Calculated properties

- trigonal HgSrAsH (space group P3m1): LDA CBM effective mass 0.91 m₀
- orthorhombic bismuth niobium oxide (BiNbO₄) (space group Cmc2₁): mBJ CBM effective mass 1.08 m₀
- YNaSSe (space group Cmmm): PBEsol CBM effective mass 0.42 m₀
- orthorhombic MgLi₂Cl₂Br₂ (space group Cmmm): LDA CBM effective mass 0.32 m₀
- tetragonal Na₂K₂SSe (space group P4mm): r²SCAN CBM effective mass 0.29 m₀
- tetragonal Ga₄PAs₂Sb (space group P4̄2m): HSE06 CBM effective mass 0.08 m₀
- monoclinic Ga₅InSe₅S (space group Cm): LDA CBM effective mass 0.11 m₀
- rhombohedral silver sodium tin chloride (AgNaSn₂Cl₆) (space group R3): SG4 CBM effective mass 1.09 m₀
- orthorhombic ZnSiSbAs (space group I2₁2₁2₁): MGGAC CBM effective mass 0.21 m₀
- tetragonal magnesium zinc cadmium telluride (Mg₂ZnCdTe₄) (space group I4̄): PBEsol CBM effective mass 0.13 m₀
- tetragonal In₂CuPSe₂ (space group I4̄m2): HSE06 CBM effective mass 0.08 m₀
- RbNaAg4Au2S4 (space group C2/m): mTASK CBM effective mass 0.57 m₀
- orthorhombic scandium indium nitride (Sc₆InN₇) (space group Immm): PBEsol CBM effective mass 0.25 m₀
- Tl2PbCl6 (space group P-3m1): optB86b-vdW (remark: doubtful: it relaxed to a cell whose proportions differ from the given one's by over 8%) CBM effective mass 0.54 m₀
- trigonal magnesium cadmium fluoride (MgCd₂F₆) (space group P3̄1m): rev-vdW-DF2 CBM effective mass 0.46 m₀
- Cd2Zn2STe3 (space group P3m1): r²SCAN CBM effective mass 0.13 m₀
- tetragonal magnesium indium aluminum telluride (MgInAlTe₄) (space group I4̄): SCAN (remark: doubtful) CBM effective mass 0.38 m₀
- cubic potassium zirconium tungsten oxide (K₂ZrWO₆) (space group Fm3̄m): LDA (remark: doubtful) CBM effective mass 0.43 m₀
- orthorhombic B₅N₃P₂ (space group Imm2): mBEEF CBM effective mass 0.41 m₀
- Zn3GaAlO6 (space group R3m): HISS CBM effective mass 0.33 m₀
- Ir4As4Se3S (space group R3): optB88-vdW CBM effective mass 0.72 m₀
- trigonal strontium calcium arsenide (SrCa₂As₂) (space group P3̄m1): rMGGAC (remark: doubtful: the run may have ended in a false, metastable or unconverged electronic or spin state) CBM effective mass 0.69 m₀
- orthorhombic AlAgC₄P₂N₂ (space group Cmm2): r²SCAN (remark: doubtful) CBM effective mass 1.84 m₀
- Zr2S3Se (space group Pm): HSE06 CBM effective mass 0.61 m₀